Simulation summary

Q: What does PBE0@PBE give for a nanosheet of Ge2CO2 (under an in-plane biaxial strain of -1.5%)?
A: The calculated minimum vertical band gap is 3.931 eV.